Formula	Space group	System	Method	Result
ordered W0.5Mo0.5O3	P4cc	-	HSE06@PBE	theoretical Eg 2.5 eV
S3SeVW	P3m1	-	LDA	magnetic moment per atom 0.1 μ_B/atom
V3Mn3Sn2 intermetallic	Pm	-	GGA-PBEsol	theoretical Eg 0.0 eV
GdScTe2	R-3m	+1.6% uniaxial strain along [1-100]	GGA-PBEsol	magnetic moment per atom 1.7 μ_B/atom